RPBE ΔSCF on r2SCAN+rVV10 geometries run on clean (100) surface of TiN, N atom (in C6H14N; bonded to 2 C, and to Ti of the surface) of the adsorbed product of the step SiH3* → SiH2* + H* (earlier: SiH3(NiPr2) dissociates at its bond to NiPr2), areal coverage of 0.86 per square nanometer (remark: its lab check passed, but had no case like this; the product may have lower forms) finished: core-level N 1s binding energy (from the Fermi level, calibrated to one measured line) = 397.59 eV, core-level N 1s binding-energy shift (relative to the substrate's own line) = 0.37 eV
PBEsol ΔSCF on r2SCAN+rVV10 geometries run on hydroxylated β-Ga₂O₃(010) surface with 5.8 terminal and 5.8 bridging OH groups per nm², N atom (in C4H12N2Sn; bonded to 2 C and Sn; one of 2 alike) of the adsorbed product of the step O-H* + O-Sn(NMe2)3* → (O)2Sn(NMe2)2* + HNMe2 (earlier: Sn(NMe2)4 binds at O-H and loses NMe2 as HNMe2), areal coverage of 0.73 per square nanometer (remark: its lab check passed, but had no case like this; the product may have lower forms) finished: core-level N 1s binding energy (from the vacuum level of the adsorbate-free surface, calibrated to one measured line) = 402.49 eV
PBEsol ΔSCF on r2SCAN+rVV10 geometries run on clean (111) surface of Cu₂O, N atom (in H8NSi3; bonded to 3 Si) of reacted trisilylamine (split into H8NSi3 (on Cu and O) and H (on Cu)), areal coverage of 0.81 per square nanometer (remark: its lab check passed, but had no case like this; another termination may be more stable; the surface is metastable, as it has a lower form; other products may be lower) finished: core-level N 1s binding energy (from the vacuum level of the adsorbate-free surface, calibrated to one measured line) = 403.33 eV
HSE06 ΔSCF on r2SCAN+rVV10 geometries run on (101) surface of α-cristobalite SiO₂ with OCH₃ at a coverage of 4.9 nm⁻², N atom (in C2H6N; bonded to 2 C, and to C of the surface) of reacted SiMe3(NMe2) (split into C3H9Si (on O) and C3H9N (with CH3 from the slab, with no bond to the surface)), areal coverage of 0.61 per square nanometer (remark: its lab check passed, but had no case like this; other products may be lower) finished: core-level N 1s binding energy (from the vacuum level of the adsorbate-free surface, calibrated to one measured line) = 403.93 eV
r2SCAN ΔSCF on r2SCAN+rVV10 geometries run on fluorinated monoclinic HfO₂(1̄11) surface (18.3 F/nm²), N atom (bonded to 2 C and Ta, and to Hf of the surface; N-C 1.48 to 1.49 Å, N-Ta 2.26 Å, N-surface Hf 2.28 Å) of intact adsorbed Ta(NMe2)5, areal coverage of 0.76 per square nanometer (remark: its lab check passed, but had no case like this; the surface is metastable, as it has a lower form; a bond of the surface opens) finished: core-level N 1s binding energy (from the vacuum level of the adsorbate-free surface, calibrated to one measured line) = 405.49 eV
HSE06 ΔSCF on r2SCAN+rVV10 geometries run on OH-terminated amorphous InGaZnO₄ (6.9 OH nm⁻²), N atom (in C4H13N2OTi; bonded to 2 C and Ti) of the adsorbed product of the step O-Ti(NMe2)3* + H2O → O-Ti(NMe2)2(OH)* + HNMe2 (earlier: Ti(NMe2)4 binds at O-H and loses NMe2 as HNMe2), areal coverage of 0.86 per square nanometer (remark: its lab check passed, but had no case like this; one small patch, and a learned potential made the glass; the surface is metastable, as it has a lower form; the product may have lower forms) finished: core-level N 1s binding energy (from the vacuum level of the adsorbate-free surface, calibrated to one measured line) = 402.79 eV
HSE06 ΔSCF on r2SCAN+rVV10 geometries run on amorphous Al2O3 with 7.2 OH per nm², N atom (bonded to 2 C and Zr; one of 3 alike) of intact adsorbed Zr(NMe2)4, coverage 0.45 per nm² (remark: its lab check passed, but had no case like this; one small patch, and a learned potential made the glass; the surface is metastable, as it has a lower form; at best metastable, as a reacted form is lower) finished: core-level N 1s binding energy (from the vacuum level of the adsorbate-free surface, calibrated to one measured line) = 402.94 eV
r2SCAN ΔSCF on r2SCAN+rVV10 geometries run on Ru(0001) slab with H adatoms in threefold fcc sites at full monolayer coverage, N atom (in a molecule with no bond to the surface; bonded to N and C) of intact adsorbed benzotriazole, areal coverage of 0.99 per square nanometer (remark: its lab check passed, but had no case like this; a charge-transfer final state, so the main line may lie higher) finished: core-level N 1s binding energy (from the Fermi level, calibrated to one measured line) = 398.77 eV
r2SCAN ΔSCF on r2SCAN+rVV10 geometries run on β-Si₃N₄(0001) (6.0 NH₂/nm², 6.0 NH/nm²), N atom (in C6H18N3Si; bonded to 2 C and Si; one of 3 alike) of the adsorbed product of the step N-H* + SiH(NMe2)3 → N-Si(NMe2)3* + H2, areal coverage of 0.67 per square nanometer (remark: its lab check passed, but had no case like this; the product may have lower forms) finished: core-level N 1s binding energy (from the vacuum level of the adsorbate-free surface, calibrated to one measured line) = 402.55 eV, core-level N 1s binding-energy shift (relative to the substrate's own line) = 2.13 eV, initial-state part of the N 1s shift (relative to the substrate's own line) = 1.32 eV, final-state (screening) part of the N 1s shift (relative to the substrate's own line) = 0.81 eV
HSE06 ΔSCF on r2SCAN+rVV10 geometries run on bare GaN(10-10), surface N atom (bonded to 3 Ga, and to Al of the adsorbate; 0.1 Å above the adsorbate-free surface's top heavy atom; one of 2 alike) beside reacted AlEt3 (split into C2H5Al (on Ga and N) and 2 × C2H5 (on Ga)), coverage 1.01 per nm² (remark: its lab check passed, but had no case like this; other products may be lower) finished: core-level N 1s binding energy (from the vacuum level of the adsorbate-free surface, calibrated to one measured line) = 401.61 eV, core-level N 1s binding-energy shift (relative to the substrate's own line) = -0.18 eV
HSE06 ΔSCF on r2SCAN+rVV10 geometries run on (OH + H)/Si₀.₅Ge₀.₅(100) (Si–OH and Ge–H on each dimer, alternate sides of the row), N atom (in C8H25N4Zr; bonded to H, 2 C and Zr) of reacted Zr(NMe2)4 (turned into C8H25N4Zr (with H from the slab, on O)), areal coverage of 0.82 per square nanometer (remark: its lab check passed, but had no case like this; one random arrangement of the alloy; other products may be lower) finished: core-level N 1s binding energy (from the vacuum level of the adsorbate-free surface, calibrated to one measured line) = 404.38 eV
PBEsol ΔSCF on r2SCAN+rVV10 geometries run on Si(100)-(2×1) slab with one OH at the same end of every dimer in a row and one H at the opposite end, N atom (in a molecule with no bond to the surface; bonded to H and 2 C) of intact adsorbed imidazole, areal coverage of 0.85 per square nanometer (remark: the surface is metastable, as it has a lower form) finished: core-level N 1s binding energy (from the vacuum level of the adsorbate-free surface, calibrated to one measured line) = 406.18 eV